m-ZrO₂ (space group P21/c) with substitutional Al at 3.12% of cation sites and Cl at 1.56% of anion sites, no applied stress, one SQS realization with cell contents Zr₃₁AlO₆₃Cl by r²SCAN+rVV10 -> mean Born charge of aluminum 3.37 e, mean Born charge of zirconium 5.28 e, mean Born charge of oxygen -2.64 e, mean Born charge of chlorine -1.15 e